Computed values

| Formula | Symmetry | System | lab value | Method | Remark | Result |
|---|---|---|---|---|---|---|
| hexagonal Li$_{3}$P | #194 | +0.5% (11$\bar{2}$0) biaxial strain | - | PBE+D3 | - | reciprocal of the direction-averaged inverse hole effective mass 0.668 m_0; energy difference ΔE with respect to the unstrained lattice 0.247 meV/atom; avg. in-plane stress (+ = tension) 0.545 GPa |
| sphalerite ZnTe | - | -1% (110) biaxial strain | unstrained ZnTe (F-43m): hole mass = 0.6 m_e (300 K) | RPBE | - | reciprocal of the direction-averaged inverse hole effective mass 0.214 m_0 |
| calcium zinc oxide CaZnO$_{2}$ | #141 | - | - | mBJ | doubtful | reciprocal of the direction-averaged inverse hole effective mass 1.862 m_0 |
| potassium lithium telluride KLiTe | #129 | at 4 GPa | - | rev-vdW-DF2 | doubtful | reciprocal of the direction-averaged inverse hole effective mass 0.693 m_0 |
| zinc blende GaAs | - | - | hole mass = 0.48 m_e | mBJ+SOC | - | reciprocal of the direction-averaged inverse hole effective mass 0.165 m_0 |
| 3C-SiC | - | biaxially strained by +1% in the (001) plane, cell otherwise fixed | unstrained SiC (3C, F-43m): hole mass = 0.45 m_e | GGA-PBE | - | reciprocal of the direction-averaged inverse hole effective mass 0.482 m_0; energy difference ΔE with respect to the unstrained lattice 3.094 meV/atom; avg. in-plane stress (+ = tension) 4.908 GPa |
| B$_{2}$NP | #122 | - | - | vdW-DF-C09 | - | reciprocal of the direction-averaged inverse hole effective mass 1.029 m_0 |
| ordered Sc$_{0.5}$Al$_{0.5}$N | #156 | constrained to the GaAlN$_{2}$ lattice | - | LDA | - | reciprocal of the direction-averaged inverse hole effective mass 1.732 m_0 |
| NaSbF$_{6}$ | #225 | [111] axis strained uniaxially by +1.5% | - | TPSS | doubtful | reciprocal of the direction-averaged inverse hole effective mass 5.687 m_0 |
| AgCs$_{2}$SbCl$_{6}$ double perovskite | - | +3.6% (111) biaxial strain | - | GLLB-SC | - | reciprocal of the direction-averaged inverse hole effective mass 0.500 m_0 |
| cotunnite-type BaBr$_{2}$ | - | - | - | GGA-PBEsol | doubtful | reciprocal of the direction-averaged inverse hole effective mass 0.878 m_0 |
| hafnium tin oxide HfSn$_{3}$O$_{8}$ | #71 | - | - | GGA-PBEsol | - | reciprocal of the direction-averaged inverse hole effective mass 1.561 m_0; isotropic shear modulus μ (Hill approximation) 90.75 GPa; E$_{Hill}$ 236.4 GPa; maximum zone-centre vibrational frequency of the computational cell 761.6 cm^-1; enthalpy of mixing ΔH$_{mix}$ from the P42/mnm end members SnO$_{2}$ and HfO$_{2}$ 16.40 meV/atom; Poisson's ratio (Voigt–Reuss–Hill average) 0.302 |
| GaBNP | P3m1 | +3% biaxial strain in the (0001) plane | - | revPBE | - | reciprocal of the direction-averaged inverse hole effective mass 0.384 m_0 |
| BaMg2Sb2 | P-3m1 | - | - | PBE+D3(BJ) | - | reciprocal of the direction-averaged inverse hole effective mass 0.233 m_0 |
| CsCl-type RbI | Pm-3m | - | - | LDA | - | reciprocal of the direction-averaged inverse hole effective mass 0.720 m_0 |
| InAlSb2 | P3m1 | - | - | WC | - | reciprocal of the direction-averaged inverse hole effective mass 0.085 m_0 |